{"formula": "Ti on the Zr sublattice at the 180° domain boundary on (010) in polar orthorhombic ZrO2 (Pca2_1, No. 29)", "case": "defect at (0, 0, 0) of the nonpolar prototype cell, charge state 0, one per 54 Å² of a Pbca-type wall that reverses the tetragonal pattern and keeps polar-layer registry", "xc": "r2SCAN on r2SCAN+rVV10 geometries", "remark": "not checked against measurements", "binding energy to the wall (positive if they attract) [eV]": -0.005, "size of its energy difference between the two domains [eV]": 0.000}
{"formula": "La in place of Al at the 180° domain wall on (11-20) in wurtzite AlN", "case": "the armchair inversion boundary, charge 0, one defect per 107 Å² of wall", "xc": "LDA on r2SCAN+rVV10 geometries", "remark": "not checked against measurements; a deeper place may be missing", "binding energy to the wall (positive if they attract) [eV]": 0.043}
{"formula": "Sc_Al + V_N complex at the (11-20)-plane 180° domain wall in wurtzite AlN", "case": "armchair IDB, q = +1, defect sites (0.333, 0.667, 0) and (0.333, 0.667, -0.5) in the nonpolar reference cell, 1 complex per 107 Å² of boundary", "xc": "r2SCAN+rVV10", "remark": "not checked against measurements; uncorrected for its images' field, which can attract the wall", "binding energy to the wall (positive if they attract) [eV]": 0.169, "size of its energy difference between the two domains [eV]": 0.223}
{"formula": "Zr on the Hf sublattice at the 180° domain boundary on (100) in polar orthorhombic HfO2 (Pca2_1, No. 29)", "case": "unflipped tetragonal distortion, zero polar-layer shift across the wall, q = 0, defect at x = 0, y = 0, z = 0 of the nonpolar parent cell, areal density 1/(51 Å²) on the wall", "xc": "r2SCAN+rVV10", "remark": "not checked against measurements; the fixed cell favours places midway through a step", "binding energy to the wall (positive if they attract) [eV]": 0.008}
{"formula": "dopant–vacancy pair (Y on the Hf site, O vacancy) at the head-to-tail 90° (011) domain wall in the Pca21 phase of HfO2", "case": "a twin that exchanges b and c, by the operation (a,c,b), charge +1, defect at (0, 0, 0) and (0.25, -0.25, -0.25) of the non-polar parent's cell, 3-fold O site, one defect per 74 Å² of wall", "xc": "HSE06 on r2SCAN+rVV10 geometries", "remark": "not checked against measurements; the periodic cell distorts the wall's potential step; the wall slides freely from some places; uncorrected for its images' field, which can attract the wall", "binding energy to the wall (positive if they attract) [eV]": 0.657}
{"formula": "F in place of O at the 180° domain wall on (010) in polar orthorhombic (Pca21) Hf0.5Zr0.5O2", "case": "with the tetragonal pattern kept and the polar layers in register, cations ordered in planes that alternate along c, charge +1, defect at (0.25, 0.75, 0.25) of the non-polar parent's cell, 3-fold O site, one defect per 53 Å² of wall", "xc": "r2SCAN+rVV10", "remark": "not checked against measurements; uncorrected for its images' field, which can attract the wall", "binding energy to the wall (positive if they attract) [eV]": 0.001, "size of its energy difference between the two domains [eV]": 0.008}
{"formula": "substitutional Nb atom occupying the Ta site at the (11-20) wall between 180° domains in R3c LiTaO3", "case": "Y-wall geometry, charge state 0, defect at (0, 0, 0) in the paraelectric parent's rhombohedral setting, one defect per 81 Å² of wall area", "xc": "LDA on r2SCAN+rVV10 geometries", "remark": "not checked against measurements", "binding energy to the wall (positive if they attract) [eV]": -0.006, "size of its energy difference between the two domains [eV]": 0.000}
{"formula": "Sc-for-Al and O-for-N co-substitution pair at the (10-10) 180° domain wall of wurtzite-structure AlN", "case": "zigzag IDB*, q = +1, defect sites (0.333, 0.667, 0) and (-0.333, 0.333, 0) in the nonpolar parent cell, 1 defect per 93 Å²", "xc": "r2SCAN+rVV10", "remark": "not checked against measurements; uncorrected for its images' field, which can attract the wall", "binding energy to the wall (positive if they attract) [eV]": 0.206, "size of its energy difference between the two domains [eV]": 0.000}
{"formula": "Sc_Ga + V_N complex at the (10-10)-plane 180° domain wall in wurtzite GaN", "case": "zigzag IDB*, q = +1, defect sites (0.333, 0.667, 0) and (-0.333, 0.333, 0) in the nonpolar parent cell, 1 defect per 99 Å²", "xc": "r2SCAN+rVV10", "remark": "not checked against measurements; uncorrected for its images' field, which can attract the wall", "binding energy to the wall (positive if they attract) [eV]": 0.413, "size of its energy difference between the two domains [eV]": 0.000}
{"formula": "Si_Al at the 180° domain wall parallel to (21-30) in hexagonal wurtzite AlN", "case": "IDB*, 1 kink/2½ cells, kinks shift with the DW step, ε_biaxial = +4% ⊥ polar axis, q = +1, 1 defect/83 Å² of DW", "xc": "r2SCAN on r2SCAN+rVV10 geometries", "remark": "not checked against measurements; uncorrected for its images' field, which can attract the wall", "binding energy to the wall (positive if they attract) [eV]": 0.071, "size of its energy difference between the two domains [eV]": 0.000}
{"formula": "N on the O sublattice at the 180° domain boundary on (010) in polar orthorhombic HfO2 (Pca2_1, No. 29)", "case": "wall without tetragonal-mode reversal or polar-layer shift, one q = -1 defect per 53 Å² of wall, located at (0.25, 0.25, 0.25) in the non-polar parent cell, 4-fold O site", "xc": "r2SCAN+rVV10", "remark": "not checked against measurements; uncorrected for its images' field, which can attract the wall", "binding energy to the wall (positive if they attract) [eV]": 0.005, "size of its energy difference between the two domains [eV]": 0.001}
{"formula": "Nd on the Hf sublattice at the 180° domain boundary on (010) in polar orthorhombic Hf0.5Zr0.5O2 (Pca2_1, No. 29)", "case": "Pbca-type DW (tetragonal-mode reversal, no polar-layer shift), alternating (001) cation planes, charge state -1, defect site (0, 0, 0) of the nonpolar parent, 53 Å² of DW per defect", "xc": "r2SCAN+rVV10", "remark": "not checked against measurements; uncorrected for its images' field, which can attract the wall", "binding energy to the wall (positive if they attract) [eV]": 0.065, "size of its energy difference between the two domains [eV]": 0.000}
{"formula": "Sc on the Hf sublattice at the 180° domain boundary on (100) in polar orthorhombic HfO2 (Pca2_1, No. 29)", "case": "unflipped tetragonal distortion, zero polar-layer shift across the wall, q = -1, defect at x = 0, y = 0, z = 0 of the nonpolar parent cell, areal density 1/(51 Å²) on the wall", "xc": "HSE06 on r2SCAN+rVV10 geometries", "remark": "not checked against measurements; the fixed cell favours places midway through a step; uncorrected for its images' field, which can attract the wall", "binding energy to the wall (positive if they attract) [eV]": 0.008}
{"formula": "180° domain wall on (21-30) in wurtzite-type AlN containing a N vacancy", "case": "IDB*, 1 kink/2½ cells, kinks shift with the DW step, ε_biaxial = +4% ⊥ polar axis, q = +1, 1 defect/83 Å² of DW", "xc": "LDA on r2SCAN+rVV10 geometries", "remark": "not checked against measurements; uncorrected for its images' field, which can attract the wall", "binding energy to the wall (positive if they attract) [eV]": 0.149, "size of its energy difference between the two domains [eV]": 0.000}
{"formula": "paired La_Hf and V_O at the 180° DW on (100) in o-HfO2 (Pca2_1)", "case": "tetragonal mode preserved across the wall, polar layers in registry, q = +1, defect pair at (0, 0, 0) and (0.25, -0.25, -0.25) in the nonpolar parent cell, 3-fold coordinated O site, one pair per 51 Å² of wall", "xc": "PBEsol on r2SCAN+rVV10 geometries", "remark": "not checked against measurements; the wall slides freely from some places; the fixed cell favours places midway through a step; the wall is held partway through a step, so it depends on the defects' spacing; uncorrected for its images' field, which can attract the wall", "binding energy to the wall (positive if they attract) [eV]": 0.159}
{"formula": "Lu_Al at the 180° domain wall parallel to (21-30) in hexagonal wurtzite AlN", "case": "kinked IDB*, kink spacing 2½ cells, migrating by kink motion, charge state 0, one defect per 82 Å² of wall", "xc": "LDA on r2SCAN+rVV10 geometries", "remark": "not checked against measurements", "binding energy to the wall (positive if they attract) [eV]": 0.047, "size of its energy difference between the two domains [eV]": 0.000}